1. Si$_{2}$CGe (P$\bar{6}$m2): LDA (remark: doubtful: it relaxed to a cell whose proportions differ from the given one's by over 8%) atomic volume 19.7 Å³ per atom
2. InLiTe$_{2}$ (P3m1): MACE-MPA-0 (machine-learned potential) atomic volume 33.7 Å³ per atom